Calculated properties

At the DD-PBE0 on HSE06 geometries level, a substitutional Mg impurity at the In site adjacent to a substitutional Ti impurity at the In site in c-In₂O₃ (charge +1, spin 1/2, on the In site with 6 O at a mean 2.18 Å and the In site with 6 O at a mean 2.19 Å, about C1 symmetry, nucleus: In with 6 O at 2.10 to 2.48 Å, 4.6 Å from the atom with the most spin) (remark: a lower, rearranged state exists) shows an indium-115 quadrupole coupling constant eQV_zz/h of -136 MHz and a N↑ − N↓ in the atom's Voronoi cell of 0.001 electrons.